amorphous Ge–Sb–Se (23 at.% Ge, 39 at.% Sb and 38 at.% Se) | r²SCAN with HSE06's shift (remark: a learned potential made the glass; this method failed a lab check: Tauc gap, between like materials) | computed Tauc gap: 0.505 eV
amorphous yttrium aluminum oxide (Al/(Y+Al) = 0.12) | r²SCAN with HSE06's shift (remark: a learned potential made the glass) | computed Tauc gap: 5.31 eV | refractive index at 633 nm: 1.950
amorphous Si71C29 at 2.184 g/cm³ | r²SCAN with HSE06's shift (remark: a learned potential made the glass; this method failed a lab check: refractive index) | refractive index at 633 nm: 3.384
amorphous Ge–As–Se (11.5 at.% Ge, 47 at.% As and 41.5 at.% Se) | a learned potential | density: 4.321 g/cm³ | number density: 34.09 atoms/nm³ | mean coordination: 2.718